Ag2 Hg1 S3 Se1 Si1 in No. 8, Al_Si defect, 1 out of 4 / r²SCAN / cell length a: 8.095 Å / b lattice parameter: 7.867 Å / c: 7.092 Å / ⟨dNN⟩ (dopant site, 4-fold coordination): 2.286 Å / relative change in volume per atom: 0.479 %
As1 La2 O2 P1 Pd2 in No. 99, Sn_As defect, 1 out of 4 / r²SCAN / substitutional energy: 0.30 eV
Mo1 O12 Y6 in No. 148, La_Y defect, 1 out of 12 / r²SCAN / substitutional energy: 0.65 eV
KNa3OBr2 in Immm / rSCAN (remark: doubtful: it includes the strain energy of another functional's geometry) / alloy formation enthalpy from the I4/mmm parent compounds K4OBr2 and Na4OBr2: 57.20 meV per atom
Ni2 P1 Pd1 in No. 63 / r²SCAN / average volume per atom: 11.8 A^3/atom
In4 S3 Se3 in No. 6, isolated sheet, 2 monolayers / HSE06+D3(BJ) (remark: doubtful: the gap is so narrow that the bands may be crossed or inverted) / calculated band-gap energy: 0.06 eV
Se8 Sn3 Ta1 in No. 164 / HSE06+D3(BJ) / N(E) within ~0.4 eV of EF: 0.164 states/eV per atom
La3TiAl2O9 in Cmmm / LDA / N(E) within ~0.4 eV of EF: 0.218 states/eV per atom / spin polarization near the Fermi level: 37.91 % / largest on-site spin moment: 0.730 μ_B
Cd2 Hg2 S5 Zn1 in No. 119 / r²SCAN / enthalpy of formation: -0.61 eV atom⁻¹
AlGaSiO5 in Cmc21 / PBEsol / ε∞ (isotropic average): 3.448 / long-wavelength index of refraction (isotropic average): 1.857
MgGa2Al2 in I4/mmm, (100) surface, 6.2 Å film / PBEsol+D3 / N(E) within ~0.2 eV of EF: 0.387 states/eV per atom
Pt1 S1 Se1, I_Se defect in a sheet, 1 out of 12 / r²SCAN / cell length a: 3.626 Å / geometric thickness (center to center of the outermost atoms): 3.122 Å / ⟨dNN⟩ (dopant site, 3-fold coordination): 2.797 Å / relative change in area per atom: 0.341 %